vanadium monoantimonide (space group Cmcm, orthorhombic) by r²SCAN+rVV10 → average volume per atom 21 Å³ per atom
TaTc₂Si (space group Fm3̄m, cubic) by r2SCAN → net magnetization 0.0 μ_B/atom